an isolated pair of neutral O and Ni atoms, lowest electronic state found, the interaction energy over the bare nuclei's repulsion; scalar-relativistic r2SCAN (remark: not checked against measurements); screening function (0.125 Å apart) 0.417; screening function (0.15 Å apart) 0.361; screening function (0.2 Å apart) 0.273; screening function (0.25 Å apart) 0.211; screening function (0.3 Å apart) 0.169; screening function (0.35 Å apart) 0.137
decomposition of adsorbed PtO(acac) to adsorbed Pt(acac) and an adsorbed O atom on Pt(111), acac: acetylacetonate; optB88-vdW//rev-vdW-DF2 (remark: the same calculation in rev-vdW-DF2 missed its lab check); activation barrier from the adsorbed reactant 0.65 eV
rupture of the Si–N bond of Si(NH<sub>2</sub>)<sub>2</sub>(OH)-NHSiH<sub>3</sub> (a model cluster for silicon nitride) by a water molecule with the aid of the F⁻ anion in aqueous solution, 3 additional explicit water molecules, 1 M etchant, associative mechanism; PBE0-D3(BJ)/SMD//B3LYP-D4 (remark: this method missed its lab check); Gibbs energy of the fourth intermediate relative to the separated reactants (adduct, 25 °C) 22.6 kJ/mol; Gibbs energy of the fifth transition state relative to the separated reactants (Si-N breaks, 25 °C) 41.1 kJ/mol; Gibbs energy of the product complex relative to the separated reactants (25 °C) -13.8 kJ/mol
electron-induced heterolytic cleavage TaClBr → TaBr⁺ + Cl⁻ in the gas phase; ωB97M-V//ωB97X-D3(BJ) (remark: not checked against measurements; a ground state's spin is unsure); thermochemical threshold energy at 0 K 8.89 eV